DFT results

Within r2SCAN+U, PuOF in P4/nmm is found to have a magnetization M of 0.00 μB/atom.
Within r2SCAN, tetragonal SrFeGe in P4/nmm is found to have a magnetization M of 0.00 μB/atom.
rhombohedral CaAg3F12 in R-3c was studied in r2SCAN, where its magnetization M equals 0.06 μB/atom.
Within r2SCAN+U+rVV10, trigonal RbScVBr6 in P-31c is found to have a magnetization M of 0.33 μB/atom.
Within r2SCAN+rVV10, monoclinic Ag2Bi2US6 in C2/m is found to have a magnetization M of 0.00 μB/atom.
monoclinic C8H5NiS5 in P21 was studied in r2SCAN+rVV10, where its magnetization M equals 0.00 μB/atom.
tetragonal VPd7 in I4/mmm was studied in r2SCAN, where its magnetization M equals 0.00 μB/atom.
triclinic Co(H3PO4)2(H2PO4)2 in P-1 was studied in r2SCAN+U+rVV10, where its magnetization M equals 0.10 μB/atom.